Calculated properties

CuInSe2 (110) (I-42d) covered by SnO2 (100) (P42/mnm)
functional: r²SCAN+rVV10
work of separation: 0.691 J m-2
d_min (film–substrate): 2.00 Å
interfacial dipole energy: 1.18 eV